Ni(CH2CHCH2)(CH2CHCH)* → Ni(CH2CHCH2)* + CH2CHCH* on Si-terminated NiSi2(111) by harmonic transition-state theory on r²SCAN+rVV10//rev-vdW-DF2 (remark: the same calculation in rev-vdW-DF2 missed its lab check on barriers) => log10 of the forward rate constant in s⁻¹ at 200 °C 11.0, log10 of the forward rate constant in s⁻¹ at 300 °C 11.4, log10 of the forward rate constant in s⁻¹ at 400 °C 11.6, log10 kb (s⁻¹ per site, unit coverages) at 300 °C 6.4
amorphous In-Ga-Zn oxide (In:Ga:Zn = 1:2:1), O atom (bonded to 3 In; to 4 In without the defect; 3.28 Å from the defect) at an O vacancy holding one H (charge -1; as H on metal; the missing O was bonded to 3 In and 1 Ga; nearest metals Ga at 2.3 Å, In at 2.3 Å, In at 2.4 Å, In at 2.5 Å and Zn at 3.1 Å) by r2SCAN (remark: such values missed their lab check; a learned potential made the glass; it may ionize in a larger cell; metals trap two of the electrons, and in HSE06 such forms are almost never as stable as charge +1; includes a lasting rearrangement of the glass) => ¹⁷O quadrupolar coupling constant C_Q 2.46 MHz, asymmetry ηQ of the quadrupole coupling tensor 0.69
amorphous In-Ga-Zn oxide (In:Ga:Zn = 1:3:6), O atom (neighbours Ga at 1.84 Å (which has 4 O), Zn at 1.93 Å (4 O), Zn at 1.97 Å (4 O), Zn at 2.39 Å (5 O)), defect-free, quenched sample 1, 1 eV broadening, energy scale calibrated to ZnO's measured peak by r²SCAN with a full core hole (remark: such values missed their lab check; a learned potential made the glass) => oxygen K-edge photoabsorption onset (defined by σ reaching 0.25 Mb) 532.55 eV, intensity-weighted mean energy of the O K-edge absorption (528–548 eV) 538.51 eV, energy position of peak 1 of 2 in the O K-edge X-ray absorption near-edge structure 534.7 eV, energy position of oxygen K-edge XANES peak 2 of 2 538.0 eV
gas-phase reaction MoH2Cp2 + Si(OH)(NH2)3 → MoH2(OSi(NH2)3)Cp + CpH, second reactant: a molecular model of a silanol on nitride; surface modeled: silicon nitride by PW6B95-D3(BJ)//ωB97X-D3(BJ) (remark: not checked against measurements) => enthalpy of the singlet transition state relative to the separated reactants at 298 K 160.5 kJ/mol
AlScAg2 (Fm-3m, No. 225) by PBEsol + Boltzmann transport with electron-phonon scattering (remark: the same calculation in r2SCAN missed its lab check on Hall coefficients for a constant mean free path) => ordinary low-field Hall coefficient RH at 295 K (negative for electrons) 0.890 ×10⁻¹⁰ m³/C, Hall mobility limited by electron-phonon scattering at T = 295 K 5.0 cm²/Vs
otherwise clean Si(001)-2×1, band of the bend of GeH bonded to Ge and two Si (4 modes per cell) at the reacting site before the step H* + H* → H2(g) (at the two atoms of one dimer (Ge-H and Ge-H)), 2.4 nm² cell by PBEsol (remark: not checked against measurements; rough, from few k-points) => IIR per cell (in-plane, x + y) 1400 km/mol
am-InGaZnO4, O atom (bonded to 1 In, 1 Ga and 2 Zn; to 2 In, 1 Ga and 2 Zn without the defect; 3.16 Å from the defect) at an O vacancy (charge 0; the missing O was bonded to 2 In, 1 Ga and 1 Zn; nearest metals In at 2.0 Å, In at 2.1 Å, Ga at 2.4 Å, Zn at 2.4 Å and In at 3.2 Å) by LAK on r²SCAN geometries (remark: such values missed their lab check; a learned potential made the glass) => ¹⁷O quadrupolar coupling constant C_Q -2.25 MHz
amorphous In-Ga-Zn oxide (In:Ga:Zn = 1:1:4), In atom (neighbours O at 2.03, 2.03, 2.08 and 2.12 Å; nearest metal Zn at 3.13 Å; 2.14 Å from the defect) at an O vacancy (charge +1; the missing O was bonded to 1 In and 3 Zn; nearest metals Zn at 1.7 Å, Zn at 1.9 Å, In at 2.1 Å, Zn at 2.5 Å and Ga at 3.6 Å) by HSE06 on r²SCAN geometries (remark: a learned potential made the glass; it may ionize in a larger cell; this form is never the stable one in HSE06) => integrated s spin density within the atom's PAW sphere 0.016 electrons, p component of the local spin magnetization in the PAW sphere 0.015 electrons, l = 2 spin population in the atom's PAW augmentation sphere 0.010 electrons